1. α-germanium selenide, beryllium atom occupying a germanium lattice site (BeGe): r2SCAN+rVV10 QTAIM charge of the Be atom with the defect in the 0 charge state 1.63 e